First-principles data

Formula	Symmetry	System	Method	Remark	Result
an O vacancy near the interface of Si4O5N2 on Si(001)	-	4.7 Å into the amorphous Si4O5N2 from interface 1, total charge 0, reaction: among the atoms of Si-Si + H2, a step that breaks H-H and forms Si-H and Si-H	r2SCAN	one path at one site in one model; a more direct path may be much lower; may include a change elsewhere in the stack; not checked against measurements	ETS − EIS 1.17 eV; activation energy of the reverse reaction 3.81 eV
1T-TiTe2	P-3m1	-	r²SCAN + Boltzmann transport with electron-phonon scattering	this method missed its lab check; without dispersion, so weakly bound layers or chains may lie too far apart; the lattice has imaginary phonons at 295 K in one or more functionals	electrical resistivity due to phonon scattering at 295 K, current along a 74.9 μΩ·cm; phonon-limited electrical resistivity along c at 295 K 498 μΩ·cm; phonon-limited ρ (295 K, from direction-averaged σ) 105 μΩ·cm; electron mean free path at 295 K, ρλ/ρph 3.81 nm